Calculated properties

1. Cs2Cu2TiSe4 in P42/mcm, at 2 GPa: PBE mean electron effective mass 0.75 m_e
2. Mo4Se5S3 in Cm: GFN1-xTB (tight binding) (remark: doubtful) mean electron effective mass 0.92 m_e
3. Pb2ZrSnO6 in Pmm2, ε_biax = +0.5% in the (001) plane: optB88-vdW mean electron effective mass 0.46 m_e
4. CsRbPb2Br6 in P4/mmm: vdW-DF-cx mean electron effective mass 0.22 m_e